Computed values

| formula | symmetry | system | functional | remark | isotropic HFCC of gold-197 [MHz] | ¹⁹⁷Au hyperfine anisotropy parameter (A∥ − a_iso)/2 [MHz] |
|---|---|---|---|---|---|---|
| zinc-blende gallium monophosphide | F-43m | Au_Ga, charge -1, spin 1/2, about Cs symmetry, nucleus: Au with 4 P at 2.40 to 2.42 Å, part of the defect, 2.42 Å from the atom with the most spin | r2SCAN on HSE06 geometries | transition-metal guests' couplings missed their lab check; the orbital term is left out, and may be large | -37.6 | 14.0 |